Computed values

Task: estimate the r²SCAN result for lithium barium copper fluoride (Li₄BaCu₃F₁₂) in Im-3.
Answer: volume 10.7 Å³ per atom

Q: What does r²SCAN give for intermetallic Ni₄Rh₂Zn in C2/m?
A: The states at the Fermi level is 0.80 per eV per atom.